PdSe2 (space group Pa-3), under biaxial strain of +3% in the (010) plane, other dimensions fixed; rev-vdW-DF2; average DOS within approximately ±0.4 eV of the Fermi level 0.608 states/eV per atom; E(ε) − E(0) 19.41 meV/atom; mean biaxial stress (tension positive) 4.786 GPa
PdSi (space group Pnma), on the lattice of NiSi; GGA-PBE; average DOS within approximately ±0.4 eV of the Fermi level 0.218 states/eV per atom
α-Ta5Si3; GGA-PBEsol; average DOS within approximately ±0.4 eV of the Fermi level 0.364 states/eV per atom
Au3Ag4In5 (space group P3m1); PBE+D3(BJ); average DOS within approximately ±0.4 eV of the Fermi level 0.341 states/eV per atom
Al2FeO4 spinel; GGA-PBE (remark: doubtful: the average over energy may be far from the value at the Fermi level itself, and can even change the other way); average DOS within approximately ±0.4 eV of the Fermi level 0.395 states/eV per atom
Ba4Sb3 (space group I-43d); GGA-PBEsol (remark: doubtful); average DOS within approximately ±0.4 eV of the Fermi level 0.622 states/eV per atom
Ni3GeSi2 (space group Pm), +2% uniaxial strain along [001], other dimensions held; GGA-PBEsol; average DOS within approximately ±0.4 eV of the Fermi level 0.320 states/eV per atom; E(ε) − E(0) 4.200 meV/atom; uniaxial stress (+ tensile, − compressive) 5.409 GPa
MoTaHfC3 (space group P-3m1); GGA-PBEsol; average DOS within approximately ±0.4 eV of the Fermi level 0.348 states/eV per atom
V2MoNbO8 (space group Pmmm), under biaxial strain of +1.6% in the (001) plane, other dimensions fixed; GGA-PBE; average DOS within approximately ±0.4 eV of the Fermi level 0.537 states/eV per atom; spin polarisation in the vicinity of the Fermi level 64.46 %; largest single-site spin moment (m_max) 1.302 μ_B; E(ε) − E(0) 8.786 meV/atom; mean biaxial stress (tension positive) 8.022 GPa
ordered Hf0.5Zr0.5N (space group P3m1), pressurized to 12 GPa; GGA-PBEsol; average DOS within approximately ±0.4 eV of the Fermi level 0.243 states/eV per atom
ordered PtS0.75Se1.25 (space group P3m1), ordered P3m1 structure with 12% unlike-atom pairs; rev-vdW-DF2; average DOS within approximately ±0.4 eV of the Fermi level 0.256 states/eV per atom; E − E(P3m1 order, 25% unlike pairs) 2.094 meV/atom
Fe3Ni3O8 (space group Imm2), +1.6% uniaxial strain along [001], other dimensions held; LDA (remark: doubtful); average DOS within approximately ±0.4 eV of the Fermi level 0.687 states/eV per atom; spin polarisation in the vicinity of the Fermi level -69.12 %; largest single-site spin moment (m_max) 3.305 μ_B